Computed values

r2SCAN molecular dynamics gives a recoiling Sb atom in GaSb (space group F-43m) (bonded to 4 Ga, 144-atom cell at 0 K, kicked about 3° off [100], 52° from pointing at a bonded neighbour, on a line that passes 2.0 Å from the Ga atom 4.7 Å ahead) a largest single-atom E_kin excluding the struck atom, following a recoil of 6.91 eV of 0.8 eV, a largest single-atom E_kin excluding the struck atom, following a recoil of 8.29 eV of 1.2 eV, a largest single-atom E_kin excluding the struck atom, following a recoil of 9.95 eV of 1.5 eV, a largest single-atom E_kin excluding the struck atom, following a recoil of 11.9 eV of 2.7 eV, a largest single-atom E_kin excluding the struck atom, following a recoil of 13.1 eV of 2.3 eV and a largest single-atom E_kin excluding the struck atom, following a recoil of 14.3 eV of 1.2 eV.